At the r2SCAN level, Ca3AgO4 (Pm-3m) shows a reflectance (450 nm) of 4 %, a reflectance (550 nm) of 1 %, a reflectance (633 nm) of 14 % and a reflectance (650 nm) of 25 %.
According to r2SCAN+rVV10, La2LiRbTe4 (Cmcm) has a volume of 36.3 Å³/atom.
According to r2SCAN, AgPd2Y (P4/mmm) has a wavelength (dip in reflectance) of 500 nm and a reflectance (dip in reflectance) of 48 %.
According to r2SCAN, YNi2In3 (Cmcm) has a mean Bader charge (Y) of 1.54 e, a mean Bader charge (Ni) of -0.67 e and a mean Bader charge (In) of -0.07 e.
According to r2SCAN, AuV7 (I4/mmm) has an interband ε2 (3 eV) of 25 and an interband ε2 (5 eV) of 6.8.
According to r2SCAN+rVV10, CsBeP (P4/nmm) has a unscreened plasma energy of free electrons of 1.22 eV, a least unscreened plasma energy over polarisations of 0.66 eV, a lowest plasmon of 9.11 eV, a sunlight absorbed by an opaque piece of 80 %, a daylight through a 10 nm film of 76 % and a width of hyperbolic range of 0.00 eV.
At the r2SCAN level, Cu2Au4Ge (Cmmm) shows a permittivity at 633 nm (ε1) of -14 and a permittivity at 633 nm (ε2) of 17.
According to r2SCAN, In2RhNi2Sc5 (P4/mbm) has a unscreened plasma energy of free electrons of 2.80 eV, a least unscreened plasma energy over polarisations of 2.50 eV, a lowest plasmon of 12.53 eV, a plasmonic quality −ε1/ε2 at 633 nm of 0.05, a sunlight absorbed by an opaque piece of 42 % and a daylight through a 10 nm film of 28 %.
At the r2SCAN+rVV10 level, Cu2Ca3O4Br2 (I4/mmm) shows a distance to the next valence band of its spin of 0.00 eV.
At the r2SCAN level, Fe2CaAsP (I4mm) shows an electrons per atom (filled shells, P 3p) of 4.2 and a band centre from the Fermi level (filled shells, P 3p) of -4.11 eV.
According to r2SCAN+rVV10, Cs2Cu2USe4 (C2/m) has a mean electron effective mass of 9.80 m_e.
According to r2SCAN, the Mössbauer hyperfine parameters of 121Sb in GaSr2SbO6 (I4/m) has an isomer shift against InSb (Sb) of 8.62 mm/s, a quadrupole coupling (Sb) of -0.14 mm/s, a field gradient Vzz (Sb) of 0.32 ×10²¹ V/m² and a field gradient's asymmetry (Sb) of 0.00.
According to r2SCAN+rVV10 shifted to the HSE06 gap, CaH3SBr3 (Cm) has a refractive index at long wavelengths of 1.83, an electronic permittivity of 3.34, a refractive index at 589 nm of 1.87, a birefringence at long wavelengths of 0.026, a birefringence at 589 nm of 0.029 and a Abbe number of 31.
At the r2SCAN level, Ag3YS3 (R-3) shows a distance to the next valence band of 0.17 eV.
According to r2SCAN, Ga2Au4CuCa (R-3m) has a field gradient Vzz (Ca) of 0.29 ×10²¹ V/m², a field gradient's asymmetry (Ca) of 0.00, a quadrupole coupling size (Ca) of 0.287 MHz, a highest NQR line (Ca) of 0.062 MHz, a field gradient Vzz (Cu) of 0.72 ×10²¹ V/m² and a field gradient's asymmetry (Cu) of 0.00.
At the r2SCAN+rVV10 level, C21H21OP (R3) shows a hole mass (in the ab plane) of 5.3 m_e and a hole mass (along c) of 16 m_e.